Computed values

According to DD-PBE0, amorphous InGaZnO4 (quenching rate = 270 K/ps) with one O atom replaced by N (at an O site originally bonded to Ga at 1.83 Å, Zn at 2.02 Å, In at 2.14 Å, In at 2.21 Å) (remark: a learned potential made the glass; not checked against measurements, and a related check on crystals missed; one site in one model) has an energy of reaction of ½N2 with the oxygen vacancy of charge 0 to give a filled site of charge -1 (Fermi level at the bottom of the conduction band, negative if energetically favourable) of -0.62 eV and an energy of reaction of ½N2 with the oxygen vacancy of charge +2 to give a filled site of charge -1 (Fermi level at the bottom of the conduction band, negative if energetically favourable) of -1.85 eV.

According to HSE06, a single N-for-O substitution in an amorphous oxide with cation composition In:Ga:Zn = 5:1:6 (at an O site originally bonded to In at 2.03 Å, Zn at 2.05 Å, In at 2.09 Å, Zn at 2.44 Å) (remark: a learned potential made the glass; not checked against measurements, and a related check on crystals missed; one site in one model) has an energy of reaction of ½N2 with the oxygen vacancy of charge 0 to give a filled site of charge -1 (Fermi level at the bottom of the conduction band, negative if energetically favourable) of 1.98 eV and an energy of reaction of ½N2 with the oxygen vacancy of charge +2 to give a filled site of charge -1 (Fermi level at the bottom of the conduction band, negative if energetically favourable) of 1.68 eV.

At the r2SCAN level, one F atom replacing one O atom in a-In2O3 (at an O site originally bonded to In at 2.09 Å, In at 2.14 Å, In at 2.17 Å) (remark: a learned potential made the glass; not checked against measurements; one site in one model) shows an energy of reaction of ½F2 with the oxygen vacancy of charge +2 to give a filled site of charge +1 (Fermi level at the bottom of the conduction band, negative if energetically favourable) of -3.27 eV.

At the HSE06 (relaxed in HSE06) level, N on O's site in amorphous In-Ga-Zn oxide (In:Ga:Zn = 2:1:2) (mean over sites) (remark: a learned potential made the glass; not checked against measurements, and a related check on crystals missed) shows an energy of reaction of ½N2 with the oxygen vacancy of charge 0 to give a filled site of charge -1 (Fermi level at the bottom of the conduction band, negative if energetically favourable) of 0.37 eV.

According to HISS, N-doped amorphous In-Zn-O (one N_O, In:Zn = 1:1) (at an O site originally bonded to Zn at 1.97 Å, Zn at 1.98 Å, Zn at 2.02 Å, In at 2.21 Å) (remark: a learned potential made the glass; not checked against measurements, and a related check on crystals missed; one site in one model) has an energy of reaction of ½N2 with the oxygen vacancy of charge 0 to give a filled site of charge -1 (Fermi level at the bottom of the conduction band, negative if energetically favourable) of -0.28 eV and an energy of reaction of ½N2 with the oxygen vacancy of charge +2 to give a filled site of charge -1 (Fermi level at the bottom of the conduction band, negative if energetically favourable) of 0.08 eV.

At the HISS level, N on O's site in amorphous In-Ga-Zn oxide (In:Ga:Zn = 1:3:2) (at an O site originally bonded to Ga at 1.87 Å, In at 2.07 Å, In at 2.07 Å) (remark: a learned potential made the glass; not checked against measurements, and a related check on crystals missed; one site in one model) shows an energy of reaction of ½N2 with the oxygen vacancy of charge 0 to give a filled site of charge -1 (Fermi level at the bottom of the conduction band, negative if energetically favourable) of 0.41 eV and an energy of reaction of ½N2 with the oxygen vacancy of charge +2 to give a filled site of charge -1 (Fermi level at the bottom of the conduction band, negative if energetically favourable) of -1.91 eV.

At the HISS level, N on O's site in amorphous Ga2O3 (at an O site originally bonded to Ga at 1.85 Å, Ga at 1.85 Å, Ga at 1.96 Å) (remark: a learned potential made the glass; not checked against measurements, and a related check on crystals missed; one site in one model) shows an energy of reaction of ½N2 with the oxygen vacancy of charge 0 to give a filled site of charge -1 (Fermi level at the bottom of the conduction band, negative if energetically favourable) of -0.39 eV and an energy of reaction of ½N2 with the oxygen vacancy of charge +2 to give a filled site of charge -1 (Fermi level at the bottom of the conduction band, negative if energetically favourable) of -2.57 eV.

At the DD-PBE0 level, N-doped amorphous In-Ga-O (one N_O, In:Ga = 1:1) (at an O site originally bonded to Ga at 1.84 Å, Ga at 1.85 Å, In at 2.18 Å) (remark: a learned potential made the glass; not checked against measurements, and a related check on crystals missed; one site in one model) shows an energy of reaction of ½N2 with the oxygen vacancy of charge 0 to give a filled site of charge -1 (Fermi level at the bottom of the conduction band, negative if energetically favourable) of -0.58 eV and an energy of reaction of ½N2 with the oxygen vacancy of charge +2 to give a filled site of charge -1 (Fermi level at the bottom of the conduction band, negative if energetically favourable) of -2.09 eV.

At the HSE06 level, F-doped amorphous Ga-Zn-O (one F_O, Ga:Zn = 1:5) (at an O site originally bonded to Ga at 1.81 Å, Zn at 1.86 Å, Zn at 1.92 Å) (remark: a learned potential made the glass; not checked against measurements; one site in one model) shows an energy of reaction of ½F2 with the oxygen vacancy of charge 0 to give a filled site of charge +1 (Fermi level at the bottom of the conduction band, negative if energetically favourable) of -4.06 eV and an energy of reaction of ½F2 with the oxygen vacancy of charge +2 to give a filled site of charge +1 (Fermi level at the bottom of the conduction band, negative if energetically favourable) of -4.12 eV.

At the DD-PBE0 level, a single N-for-O substitution in an amorphous oxide with cation composition In:Ga:Zn = 1:1:2 (at an O site originally bonded to Ga at 1.86 Å, Ga at 1.88 Å, Zn at 1.99 Å) (remark: a learned potential made the glass; not checked against measurements, and a related check on crystals missed; one site in one model) shows an energy of reaction of ½N2 with the oxygen vacancy of charge 0 to give a filled site of charge -1 (Fermi level at the bottom of the conduction band, negative if energetically favourable) of -0.42 eV and an energy of reaction of ½N2 with the oxygen vacancy of charge +2 to give a filled site of charge -1 (Fermi level at the bottom of the conduction band, negative if energetically favourable) of -1.95 eV.

According to r2SCAN, Cl on O's site in amorphous In-Zn oxide (In:Zn = 1:2) (mean over sites) (remark: a learned potential made the glass; not checked against measurements; the sites that gave a value needn't be typical) has an energy of reaction of ½Cl2 with the oxygen vacancy of charge 0 to give a filled site of charge +1 (Fermi level at the bottom of the conduction band, negative if energetically favourable) of -2.18 eV and an energy of reaction of ½Cl2 with the oxygen vacancy of charge +2 to give a filled site of charge +1 (Fermi level at the bottom of the conduction band, negative if energetically favourable) of -1.74 eV.

According to HSE06 (relaxed in HSE06), F-doped amorphous In-Ga-O (one F_O, In:Ga = 2:1) (at an O site originally bonded to Ga at 1.81 Å, In at 2.14 Å, In at 2.28 Å) (remark: a learned potential made the glass; not checked against measurements; one site in one model) has an energy of reaction of ½F2 with the oxygen vacancy of charge 0 to give a filled site of charge +1 (Fermi level at the bottom of the conduction band, negative if energetically favourable) of -4.75 eV and an energy of reaction of ½F2 with the oxygen vacancy of charge +2 to give a filled site of charge +1 (Fermi level at the bottom of the conduction band, negative if energetically favourable) of -3.97 eV.

According to DD-PBE0, F-doped amorphous In-Ga-O (one F_O, In:Ga = 1:5) (at an O site originally bonded to Ga at 1.80 Å, Ga at 1.85 Å, Ga at 1.95 Å) (remark: a learned potential made the glass; not checked against measurements; one site in one model) has an energy of reaction of ½F2 with the oxygen vacancy of charge 0 to give a filled site of charge +1 (Fermi level at the bottom of the conduction band, negative if energetically favourable) of -3.22 eV and an energy of reaction of ½F2 with the oxygen vacancy of charge +2 to give a filled site of charge +1 (Fermi level at the bottom of the conduction band, negative if energetically favourable) of -6.18 eV.

According to HISS, N-doped amorphous Ga-Zn-O (one N_O, Ga:Zn = 2:1) (at an O site originally bonded to Ga at 1.89 Å, Ga at 1.93 Å, Ga at 1.96 Å) (remark: a learned potential made the glass; not checked against measurements, and a related check on crystals missed; one site in one model; includes a lasting rearrangement of the glass) has an energy of reaction of ½N2 with the oxygen vacancy of charge 0 to give a filled site of charge -1 (Fermi level at the bottom of the conduction band, negative if energetically favourable) of -1.91 eV and an energy of reaction of ½N2 with the oxygen vacancy of charge +2 to give a filled site of charge -1 (Fermi level at the bottom of the conduction band, negative if energetically favourable) of -2.32 eV.

According to HSE06 (relaxed in HSE06), a single F-for-O substitution in an amorphous oxide with cation composition In:Ga:Zn = 2:1:3 (at an O site originally bonded to Zn at 1.98 Å, Zn at 2.08 Å, In at 2.17 Å, In at 2.22 Å) (remark: a learned potential made the glass; not checked against measurements; one site in one model) has an energy of reaction of ½F2 with the oxygen vacancy of charge 0 to give a filled site of charge +1 (Fermi level at the bottom of the conduction band, negative if energetically favourable) of -4.98 eV and an energy of reaction of ½F2 with the oxygen vacancy of charge +2 to give a filled site of charge +1 (Fermi level at the bottom of the conduction band, negative if energetically favourable) of -4.70 eV.

At the HSE06 level, N-doped amorphous In-Ga-O (one N_O, In:Ga = 1:2) (at an O site originally bonded to Ga at 1.82 Å, In at 2.10 Å, In at 2.21 Å) (remark: a learned potential made the glass; not checked against measurements, and a related check on crystals missed; one site in one model) shows an energy of reaction of ½N2 with the oxygen vacancy of charge 0 to give a filled site of charge -1 (Fermi level at the bottom of the conduction band, negative if energetically favourable) of 0.28 eV and an energy of reaction of ½N2 with the oxygen vacancy of charge +2 to give a filled site of charge -1 (Fermi level at the bottom of the conduction band, negative if energetically favourable) of -0.36 eV.

At the DD-PBE0 level, a single F-for-O substitution in an amorphous oxide with cation composition In:Ga:Zn = 1:2:1 (at an O site originally bonded to Ga at 1.85 Å, Zn at 1.94 Å, In at 2.27 Å) (remark: a learned potential made the glass; not checked against measurements; one site in one model) shows an energy of reaction of ½F2 with the oxygen vacancy of charge 0 to give a filled site of charge +1 (Fermi level at the bottom of the conduction band, negative if energetically favourable) of -3.98 eV and an energy of reaction of ½F2 with the oxygen vacancy of charge +2 to give a filled site of charge +1 (Fermi level at the bottom of the conduction band, negative if energetically favourable) of -6.00 eV.

At the HSE06 level, a single Cl-for-O substitution in an amorphous oxide with cation composition In:Ga:Zn = 3:1:1 (at an O site originally bonded to Ga at 1.87 Å, In at 2.18 Å, In at 2.25 Å, In at 2.30 Å) (remark: a learned potential made the glass; not checked against measurements; one site in one model) shows an energy of reaction of ½Cl2 with the oxygen vacancy of charge 0 to give a filled site of charge +1 (Fermi level at the bottom of the conduction band, negative if energetically favourable) of -1.16 eV and an energy of reaction of ½Cl2 with the oxygen vacancy of charge +2 to give a filled site of charge +1 (Fermi level at the bottom of the conduction band, negative if energetically favourable) of -1.33 eV.

At the HSE06 (relaxed in HSE06) level, a single N-for-O substitution in an amorphous oxide with cation composition In:Ga:Zn = 4:1:1 (mean over sites) (remark: a learned potential made the glass; not checked against measurements, and a related check on crystals missed; the sites that gave a value needn't be typical) shows an energy of reaction of ½N2 with the oxygen vacancy of charge +2 to give a filled site of charge -1 (Fermi level at the bottom of the conduction band, negative if energetically favourable) of 1.61 eV.

According to HISS, F on O's site in amorphous In-Ga-Zn oxide (In:Ga:Zn = 10:1:1) (at an O site originally bonded to In at 2.09 Å, In at 2.15 Å, In at 2.26 Å, In at 2.42 Å) (remark: a learned potential made the glass; not checked against measurements; one site in one model) has an energy of reaction of ½F2 with the oxygen vacancy of charge 0 to give a filled site of charge +1 (Fermi level at the bottom of the conduction band, negative if energetically favourable) of -4.62 eV and an energy of reaction of ½F2 with the oxygen vacancy of charge +2 to give a filled site of charge +1 (Fermi level at the bottom of the conduction band, negative if energetically favourable) of -5.19 eV.

According to DD-PBE0, N-doped amorphous In-Ga-O (one N_O, In:Ga = 3:1) (at an O site originally bonded to Ga at 1.85 Å, In at 2.17 Å, In at 2.31 Å, In at 2.32 Å) (remark: a learned potential made the glass; not checked against measurements, and a related check on crystals missed; one site in one model) has an energy of reaction of ½N2 with the oxygen vacancy of charge 0 to give a filled site of charge -1 (Fermi level at the bottom of the conduction band, negative if energetically favourable) of -0.14 eV and an energy of reaction of ½N2 with the oxygen vacancy of charge +2 to give a filled site of charge -1 (Fermi level at the bottom of the conduction band, negative if energetically favourable) of -0.81 eV.

At the HSE06 (relaxed in HSE06) level, a single F-for-O substitution in an amorphous oxide with cation composition In:Ga:Zn = 3:1:2 (at an O site originally bonded to In at 2.10 Å, In at 2.18 Å, In at 2.21 Å, In at 2.27 Å) (remark: a learned potential made the glass; not checked against measurements; one site in one model) shows an energy of reaction of ½F2 with the oxygen vacancy of charge 0 to give a filled site of charge +1 (Fermi level at the bottom of the conduction band, negative if energetically favourable) of -4.85 eV and an energy of reaction of ½F2 with the oxygen vacancy of charge +2 to give a filled site of charge +1 (Fermi level at the bottom of the conduction band, negative if energetically favourable) of -4.52 eV.

According to HSE06, a single Cl-for-O substitution in an amorphous oxide with cation composition In:Ga:Zn = 3:2:1 (at an O site originally bonded to Ga at 1.89 Å, Zn at 1.94 Å, In at 2.18 Å, In at 2.49 Å) (remark: a learned potential made the glass; not checked against measurements; one site in one model) has an energy of reaction of ½Cl2 with the oxygen vacancy of charge 0 to give a filled site of charge +1 (Fermi level at the bottom of the conduction band, negative if energetically favourable) of -1.89 eV and an energy of reaction of ½Cl2 with the oxygen vacancy of charge +2 to give a filled site of charge +1 (Fermi level at the bottom of the conduction band, negative if energetically favourable) of -1.94 eV.

According to DD-PBE0, F on O's site in amorphous In-Ga-Zn oxide (In:Ga:Zn = 1:3:6) (at an O site originally bonded to Zn at 1.92 Å, Zn at 1.97 Å, Ga at 2.03 Å, In at 2.23 Å) (remark: a learned potential made the glass; not checked against measurements; one site in one model; a lower form of another sort isn't counted) has an energy of reaction of ½F2 with the oxygen vacancy of charge 0 to give a filled site of charge +1 (Fermi level at the bottom of the conduction band, negative if energetically favourable) of -3.67 eV.

At the r2SCAN level, N-doped amorphous Ga-Zn-O (one N_O, Ga:Zn = 1:2) (at an O site originally bonded to Ga at 1.87 Å, Zn at 1.99 Å, Zn at 2.20 Å, Zn at 2.21 Å) (remark: a learned potential made the glass; not checked against measurements, and a related check on crystals missed; one site in one model) shows an energy of reaction of ½N2 with the oxygen vacancy of charge 0 to give a filled site of charge -1 (Fermi level at the bottom of the conduction band, negative if energetically favourable) of -0.21 eV and an energy of reaction of ½N2 with the oxygen vacancy of charge +2 to give a filled site of charge -1 (Fermi level at the bottom of the conduction band, negative if energetically favourable) of -0.96 eV.

At the HSE06 level, N-doped amorphous In-Zn-O (one N_O, In:Zn = 5:1) (at an O site originally bonded to Zn at 1.87 Å, Zn at 1.91 Å, In at 2.03 Å) (remark: a learned potential made the glass; not checked against measurements, and a related check on crystals missed; one site in one model) shows an energy of reaction of ½N2 with the oxygen vacancy of charge 0 to give a filled site of charge -1 (Fermi level at the bottom of the conduction band, negative if energetically favourable) of 1.79 eV and an energy of reaction of ½N2 with the oxygen vacancy of charge +2 to give a filled site of charge -1 (Fermi level at the bottom of the conduction band, negative if energetically favourable) of 2.17 eV.

According to r2SCAN, a single F-for-O substitution in an amorphous oxide with cation composition In:Ga:Zn = 2:1:1 (at an O site originally bonded to Zn at 1.98 Å, In at 2.07 Å, In at 2.15 Å, In at 2.28 Å) (remark: a learned potential made the glass; not checked against measurements; one site in one model) has an energy of reaction of ½F2 with the oxygen vacancy of charge 0 to give a filled site of charge +1 (Fermi level at the bottom of the conduction band, negative if energetically favourable) of -4.39 eV and an energy of reaction of ½F2 with the oxygen vacancy of charge +2 to give a filled site of charge +1 (Fermi level at the bottom of the conduction band, negative if energetically favourable) of -4.36 eV.

At the r2SCAN level, N-doped amorphous In-Zn-O (one N_O, In:Zn = 2:1) (at an O site originally bonded to Zn at 1.96 Å, Zn at 2.04 Å, In at 2.13 Å, In at 2.20 Å) (remark: a learned potential made the glass; not checked against measurements, and a related check on crystals missed; one site in one model) shows an energy of reaction of ½N2 with the oxygen vacancy of charge 0 to give a filled site of charge -1 (Fermi level at the bottom of the conduction band, negative if energetically favourable) of 0.92 eV and an energy of reaction of ½N2 with the oxygen vacancy of charge +2 to give a filled site of charge -1 (Fermi level at the bottom of the conduction band, negative if energetically favourable) of 2.01 eV.

According to DD-PBE0, a single F-for-O substitution in an amorphous oxide with cation composition In:Ga:Zn = 5:1:3 (at an O site originally bonded to Ga at 1.88 Å, In at 2.16 Å, In at 2.18 Å, In at 2.23 Å) (remark: a learned potential made the glass; not checked against measurements; one site in one model) has an energy of reaction of ½F2 with the oxygen vacancy of charge 0 to give a filled site of charge +1 (Fermi level at the bottom of the conduction band, negative if energetically favourable) of -4.38 eV and an energy of reaction of ½F2 with the oxygen vacancy of charge +2 to give a filled site of charge +1 (Fermi level at the bottom of the conduction band, negative if energetically favourable) of -4.18 eV.

According to r2SCAN, a single N-for-O substitution in an amorphous oxide with cation composition In:Ga:Zn = 1:1:4 (at an O site originally bonded to Ga at 1.82 Å, Zn at 1.90 Å, Zn at 1.94 Å) (remark: a learned potential made the glass; not checked against measurements, and a related check on crystals missed; one site in one model) has an energy of reaction of ½N2 with the oxygen vacancy of charge 0 to give a filled site of charge -1 (Fermi level at the bottom of the conduction band, negative if energetically favourable) of 0.40 eV and an energy of reaction of ½N2 with the oxygen vacancy of charge +2 to give a filled site of charge -1 (Fermi level at the bottom of the conduction band, negative if energetically favourable) of 0.25 eV.

At the HSE06 (relaxed in HSE06) level, a single N-for-O substitution in an amorphous oxide with cation composition In:Ga:Zn = 1:4:1 (at an O site originally bonded to Ga at 1.91 Å, Zn at 1.92 Å, In at 2.44 Å) (remark: a learned potential made the glass; not checked against measurements, and a related check on crystals missed; one site in one model) shows an energy of reaction of ½N2 with the oxygen vacancy of charge 0 to give a filled site of charge -1 (Fermi level at the bottom of the conduction band, negative if energetically favourable) of -0.44 eV and an energy of reaction of ½N2 with the oxygen vacancy of charge +2 to give a filled site of charge -1 (Fermi level at the bottom of the conduction band, negative if energetically favourable) of -0.28 eV.